- unsupported 6-cation-layer (001) slab cleaved from ferroelectric o-ZrO2 (Pca21), polarization axis c, +1.5% applied biaxial strain, adsorbate-free, faces identified by their as-cleaved polarity: r2SCAN+rVV10 (remark: not checked against measurements; the film left that phase as it relaxed, and what it became depends on the search) half the slab's total excess 2D stress along the 5.14 Å lattice vector (tensile positive) -0.29 N/m, excess in-plane normal force per unit width per face perpendicular to the 5.14 Å cell edge (positive in tension) 3.51 N/m, magnitude of the excess shear stress per face along the 5.14 Å cell edge 5.15 N/m